First-principles data

- B(ads) on the Si-terminated (021) face of ZrSi<sub>2</sub>, axes c < a < b, 1.6×10¹⁴ B atoms/cm², most stable site: rev-vdW-DF2 lowest of the three B normal-mode frequencies in a rigid host 373 cm-1, second lowest of the three B normal-mode frequencies in a rigid host 380 cm-1, frozen-host frequency of the hardest of the three vibrational modes of the boron atom 810 cm-1
- wurtzite GaN [P63mc], B on Ga's site next to Fe on Ga's site, charge 0, C1 symmetry, local vibrational mode: the 3rd highest of 7: HSE06 at r2SCAN's lattice (remark: may lie within the host's longitudinal optical band) wave number within the harmonic approximation 768 cm-1
- a-InGaZnO (In:Ga:Zn = 3:2:1), Ga atom (bonded to 4 O; 3.30 Å from the defect) at interstitial H (charge -1; as a hydroxyl; nearest metals Ga at 2.6 Å, Ga at 2.6 Å, In at 2.6 Å, Ga at 2.6 Å and In at 2.7 Å): DFT (r2SCAN) (remark: not checked against measurements; a learned potential made the glass; it may ionize in a larger cell; metals trap two of the electrons, and in HSE06 such forms are almost never as stable as charge +1; without the cell's charged background, about 0.2 eV higher per unit of positive charge; with the core hole its sign may differ) initial-state Ga 1s binding energy relative to the average for gallium in the defect-free film 0.29 eV, ΔE<sub>B</sub>(Ga 1s, initial state) with respect to the same site in the defect-free cell 0.02 eV
- W substituting for Hf near the interface of amorphous HfO<sub>2</sub> on single-layer WSe<sub>2</sub>, 6-coordinated site (all O) in amorphous HfO<sub>2</sub>, 3.4 Å away from interface 1: HSE06+D3(BJ) (remark: one site in one model) M<sub>tot</sub> (spin) for charge state +2 0.00 Bohr magnetons, shortest bond length of the W atom, to O, charge state +2 1.791 angstrom, intrinsic atomic orbital charge, W atom, q = +2 2.01 e
- WF6 adsorbed on bare Nb(110), coverage 0.81 per nm², reacted: split into WF4 (on Nb) and 2 × F (on Nb), 2 W-F bonds opened: r2SCAN+rVV10 (remark: this method missed its lab check; other products may be lower) ΔE<sub>ads</sub>, reactive, from the gas phase (exothermic < 0) -6.07 eV
- single interstitial Mg atom in a-SnO<sub>2</sub>, defect charge +2, ensemble average over cells: DFT (r2SCAN) (remark: a learned potential made the glass) q<sub>Bader</sub>(Mg) at the migration saddle 1.74 e, N↑ − N↓ at the saddle point of migration 0.0 Bohr magnetons, nearest-neighbor distance of Mg at the transition state of migration 1.83 angstrom, strain energy of the amorphous host at the migration saddle point 3.20 eV
- tetragonal strontium titanium oxide, Co<sub>Ti</sub>, total spin moment of 3 μB in the 0 charge state and 4 μB in the -1 charge state, with a metastable structure in the 0 charge state: DD-r2SCAN (remark: depends on the cell's size; may include a distortion of the host itself; such values missed their lab check) energy of the effective phonon mode at charge 0, 1D configuration coordinate for the 0/-1 transition 36 meV, structural relaxation energy of the q = -1 state from the atomic positions of the q = 0 state 1.31 eV, S<sub>HR</sub> in charge state -1, from the geometry of charge state 0 31, energy of the effective phonon mode at charge -1, 1D configuration coordinate for the 0/-1 transition 36 meV, 0 K emission peak width (FWHM) for capture of a CBM electron by the 0 charge state 0.57 eV
- hexagonal tantalum mononitride [#189], ruthenium hopping between interstitial positions: DFT (r2SCAN) Bader charge of Ru in the lowest-energy configuration -1.19 e, magnetic moment of the ruthenium atom in the minimum-energy configuration 0 Bohr magnetons, relaxation volume Ω<sub>rel</sub> of the lowest-energy state 21.4 Å^3, closest Ru-Ta contact in the lowest-energy structure 2.21 angstrom, closest Ru-N contact in the lowest-energy structure 2.24 angstrom
- amorphous GeS<sub>2</sub> network, reaction Ge-S + HBr → Ge-Br + H-S of one molecule with one Ge-S bond, mean of representative bonds, n = 3: PBE0-D3(BJ) on r2SCAN+rVV10 geometries (remark: the same calculation in r2SCAN+rVV10 missed its lab check on reaction energies; a learned potential made the glass) reaction energy ΔE referenced to the isolated molecule and the bare glass, negative if favorable -0.11 eV
- initially bare hexagonal La2O3(0001), after adsorbing 0.8 HBr per nm², 1.20 nm² cell: r2SCAN+rVV10 (remark: from a provisional projection) avg. ICOHP (La–O back bonds, intact), before modification, surface La binding 1 added Br -3.24 eV, mean ICOHP of the intact La–O back bonds after modification, for surface La bonded to 1 added Br -2.93 eV
- bulk AlAs (F-43m) in which 3.12% of the aluminum sites are occupied by magnesium (impurity density 6.8×10²⁰ cm⁻³), periodic neutral impurities, r2SCAN lattice of the undoped host, spin-orbit coupling neglected: HSE06 on r2SCAN geometries (remark: not checked against measurements) carrier group velocity at the Fermi surface divided by that of the pristine host band, corrected for the array's zone folding 0.96, fraction of spectral weight remaining in the unfolded band at the Fermi surface (FS) 85 %, projection of the band onto Mg atoms at the Fermi surface 1.1 %, projected weight of the undoped band on the atom to be replaced, at the Fermi surface 0.5 %
- slab model of the orthorhombic Pca21 ZrO<sub>2</sub> (101) surface (free-standing, 4 cation layers), spontaneous polarization along c, positive termination takes up 1 OH⁻ and negative termination 1 H⁺, both per 37 Å²: HSE06 on r2SCAN+rVV10 geometries (remark: not checked against measurements; the bare film is only metastable) E(products) − E(reactants) per pair of charges put on the faces when the bare slab takes up H<sub>2</sub>O -2.277 eV
- Hf–N bond cleavage in Hf(OH)<sub>3</sub>-NHHf(OH)<sub>3</sub> (a cluster model of the oxidized hafnium nitride surface) by F⁻ in aqueous solution, extra explicit waters: 3, etchant: 1 M, path: new group binds to the metal first: ωB97M-V/C-PCM//B3LYP-D4 (remark: this method missed its lab check; includes the metal's uptake of water; the metal may hold too few waters; forms with a further bridge, which can be much lower, were left out) ΔG of TS2 vs. separated reactants (Hf–N cleavage, 25 °C) -187.9 kJ mol⁻¹
- bare (0001)-oriented titanium surface, surface Ti atom (bonded to 9 Ti, and to 2 C and 2 O of the adsorbate; 0.3 Å above the adsorbate-free surface's top heavy atom) beside reacted Mo(CO)6 (split into C4MoO4 (on Ti), C (on Ti), O (on Ti) and CO (on Ti)), coverage 0.84 × 10¹⁴ cm⁻²: PBEsol ΔSCF on r2SCAN+rVV10 geometries (remark: its lab check passed, but had no case like this; other products may be lower) Ti 2p3/2 core-level binding energy relative to E<sub>F</sub> (calibrated against one experimental peak) 454.07 eV, E<sub>B</sub>(Ti 2p3/2) − E<sub>B</sub>(substrate Ti 2p3/2) 0.34 eV
- a-InGaZnO (In:Ga:Zn = 1:2:1), O atom (bonded to 3 In and 1 Ga; to 2 In and 1 Ga without the defect; 2.92 Å from the defect) at an O vacancy holding two H (charge 0; as two H on metals; the missing O was bonded to 2 In, 1 Ga and 1 Zn; nearest metals Zn at 2.1 Å, In at 2.2 Å, Ga at 2.3 Å, In at 2.4 Å and In at 3.3 Å): HSE06 on r2SCAN geometries (remark: such values missed their lab check; a learned potential made the glass) oxygen-17 quadrupolar coupling C_Q -2.71 MHz
- ordered Hf<sub>0.5</sub>Zr<sub>0.5</sub>O<sub>2</sub> [#7], F<sub>O</sub>–Ti<sub>Hf</sub>, polar orthorhombic phase, Hf and Zr in alternate (001) planes, charge -1, spin 1, on the O site with 2 Hf and 1 Zr at a mean 2.11 Å, about C1 symmetry, nucleus: Ti with 6 O at 2.16 to 2.40 Å and 1 F at 2.19 Å, part of the defect and with the most spin: DD-PBE0 on HSE06 geometries atomic spin population (Voronoi partitioning) 1.625 electrons